[r²SCAN+U+rVV10] CaFe₂O₄ in P2₁/m: calculated VBM–CBM gap = 1.5 eV [measured: CaFe2O4 (Pnma): band gap = 1.9 eV (p-type)]
[GGA-PBEsol] Th₂Ni₂In in P4/mbm: formation enthalpy = -0.5 eV atom⁻¹
[GGA-PBE] LiAlB4 in P6/mmm: magnetic moment per atom = 0.0 μ_B/atom
[r²SCAN+D4] NbI₄ in Cmc2₁: ρ_calc = 5.30 g cm⁻³, signed distance to the hull of all other phases (positive above) = 6 meV atom⁻¹ [measured: density = 5.6 g/cm³]
[r²SCAN+rVV10] CuMnVO₄ in Cmcm: maximum magnetic moment on an individual atom = 4.06 μB, magnetization = 0.00 T, FM stabilisation energy against the most favourable competing order = -17 meV per magnetic atom
[GGA-PBE] YCu4In in F-43m: magnetic moment per atom = 0.0 μ_B/atom
[HSE] Sr2BN2(N3) in P4/mmm: calculated direct gap E_g^dir = 3.40 eV
[r²SCAN with spin-orbit coupling] Bi₂ThSe₅ in P3̄m1: r²SCAN spin-splitting energy ΔE at the VBM = 0.000 meV, r2SCAN-calculated Rashba SOC parameter α of the VB edge = 0.00 eV Å, CBM spin splitting (r2SCAN) = 0.000 meV, CBM Rashba splitting parameter calculated with r²SCAN = 0.00 eV Å, r2SCAN VBM valley splitting = 0.000 meV
[r²SCAN+rVV10] Lu₃Au₃Sb₄ in I4̄3d: magnetic moment per atom = 0.0 μ_B/atom
[HSE] KAgBr₃ in Pnma: calculated VBM–CBM gap = 0.0 eV
[r²SCAN] KAg₂GeTe₄ in I4̄2m: modulus of elasticity in shear = 10 GPa, modulus of elasticity in tension = 27 GPa
[r²SCAN] RbRuF₆ in R3̄m: calculated direct gap E_g^dir = 2.28 eV